## monoclinic indium aluminum antimonide InAl2Sb3 (No. 5), (100) surface, film thickness 20.0 Å
PBEsol results
ionization potential: 4.73 eV

## orthorhombic CdMgSSe (No. 26), (010) surface, film thickness 21.5 Å
r²SCAN+D4 results
ionization potential: 6.37 eV

## monoclinic radium sulfide RaS2 (No. 15), (010) surface, film thickness 4.8 Å
r²SCAN results
ionization potential: 5.24 eV

## hexagonal LaSF (No. 187), (11-20) surface, film thickness 8.2 Å
HSE12s results
ionization potential: 6.00 eV

## Cs2AgNbS4 (Fddd), (010) surface, 14.1 Å film
HSE06 results
ionization potential: 5.23 eV

## tetragonal TiRb2Cl4Br2 (No. 139), (100) surface, film thickness 10.7 Å
r²SCAN+D3(BJ) results
ionization potential: 7.00 eV

## rhombohedral zinc hafnium nitride ZnHfN2 (No. 166), (11-20) surface, film thickness 13.2 Å
HSE03 results
ionization potential: 4.72 eV

## SrHfSb2 (R-3m), (11-20) surface, 8.4 Å film
r²SCAN results
ionization potential: 3.88 eV

## Hf2SnSSe5 (Cm), sheet, 1 layer
HSE06+D3 results
ionization potential: 6.48 eV

## tetragonal strontium zinc tungsten oxide Sr2ZnWO6 (No. 87), (100) surface, film thickness 11.1 Å
PBEsol results
ionization potential: 5.71 eV

## KGaPo2 (I4/mcm), (101) surface, 11.0 Å film
HSE06 results
ionization potential: 4.90 eV

## rhombohedral barium calcium bismuth bromide BaCaBiBr (No. 166), (10-11) surface, film thickness 9.0 Å
r²SCAN+rVV10 results
ionization potential: 3.78 eV

## ScPS4, neutral S vacancy (site 2 of 4) in a sheet, 36-atom cell
PBEsol results
remark: doubtful
ionization potential: 5.98 eV

## monoclinic platinum palladium selenide PtPd3Se8 (No. 12), ultrathin sheet, 1L
mBEEF results
ionization potential: 5.88 eV

## FrLuS2 (R-3m), (11-20) surface, 6.0 Å film
sX-LDA results
ionization potential: 4.25 eV

## PbSnS2 (P-3m1), (10-10) surface, 8.3 Å film
r²SCAN results
remark: doubtful: the cells may differ in a second way, such as a distortion that only some of them made, so their differences needn't come from the stated change
ionization potential: 4.41 eV